DFT results

Cs2PtAuO6 in Fm-3m (at 15 GPa) was studied in PBE, where its mean density of states in a window of roughly ±0.2 eV centred on E_F equals 0.971 states/eV per atom.